Computed values

At the DFT-HSE06 level, polar o-ZrO2 with 18.8% of the cations replaced by Ho and 4.69% of the O sites left vacant as compensation (zero pressure, one Zr26Ho6O61 SQS) (remark: not checked against measurements; the polar phase is strongly distorted; a more distorted form of the stress-free polar phase is lower; 4f levels left out) shows a calculated band gap (counting any defect levels) of 5.03 eV.
According to optB86b-vdW, a bilayer of SnSSe (S-Sn-Se from the bottom) in AbC BaC stacking (stacking notation starts at the bottom, capitals mark anions) (remark: not checked against measurements) has a calculated band gap of 0.71 eV.
At the DD-PBE0 on r2SCAN+rVV10 geometries level, K/Ta co-doped perovskite CaTiO3 (2 K_Ca + 2 Ta_Ti per 8 f.u.) (single SQS, unstressed, space group Cc (No. 9)) (remark: not checked against measurements) shows a calculated band gap of 3.96 eV.
According to DFT (LDA), a GaSe multilayer of 4 layers with stacking sequence AbbA, CaaC, AbbA, BaaB (stacking notation starts at the bottom, capitals mark anions) (remark: not checked against measurements) has a calculated band gap of 1.20 eV.
At the HSE06 on r2SCAN+rVV10 geometries level, gallium-doped ZrO2, antipolar orthorhombic phase (Pbca), 6.25% of cation sites doped, 1.56% of oxygen sites vacant as compensation (+2% biaxial strain relative to the polar phase's (111) plane, lowest-energy orientation for this phase, one Zr30Ga2O63 SQS cell) (remark: not checked against measurements) shows a calculated band gap (counting any defect levels) of 5.28 eV.
At the DFT-r2SCAN level, polar o-ZrO2 with 12.5% of the cations replaced by Sc and 3.12% of the O sites left vacant as compensation ((001) thin film under +2% biaxial strain, one quasirandom Zr28Sc4O62 supercell) (remark: not checked against measurements; the polar phase is strongly distorted) shows a calculated band gap (counting any defect levels) of 4.06 eV.
At the HSE06 on r2SCAN+rVV10 geometries level, wurtzite Al0.75Sc0.25N with Zn on 4.17% of the cation sites and Si on 4.17% of the cation sites (stress-free, one quasi-random Al32Sc12Si2Zn2N48 cell) (remark: this method missed its lab check) shows a calculated band gap (counting any defect levels) of 4.23 eV.
According to HSE06 on r2SCAN+rVV10 geometries, ferroelectric orthorhombic (Pca2_1) ZrO2 with 1.56% uncompensated oxygen vacancies (per O site) ((001) film, 0% biaxial strain, Zr32O63 supercell, uniform switching with O crossing the cation planes via Pbcm) has a calculated band gap (at the transition state) of 2.58 eV.